Calculated properties

compound & system & functional & remark & highest temperature of the ALD window (scanned from 50 to 400 °C) [°C] \\
\hline
thermal ALD of Rh on Rh(111) from Rh(cod)Cp, then O3 & doses: 10 Pa for 2 s then 100 Pa for 10 s, with 5 s purges, cod: 1,5-cyclooctadiene & a mean-field microkinetic model on r²SCAN+rVV10//rev-vdW-DF2 (worse than guessing on published processes) & this model missed its lab check; the model has no sink for the precursor's carbon, so any that stays limits growth; no sign that the precursor is stable; the slab's lower magnetic state isn't used & 400 \\
thermal ALD Ru on Ru(0001) (precursor Ru(C6H6)(CHD), reactant N2O) & doses: 10 Pa for 2 s then 100 Pa for 10 s, with 5 s purges, chd: 1,3-cyclohexadiene & a mean-field microkinetic model on r²SCAN+rVV10//rev-vdW-DF2 (worse than guessing on published processes) & this model missed its lab check; the model has no sink for the precursor's carbon, so any that stays limits growth; no sign that the precursor is stable & 400 \\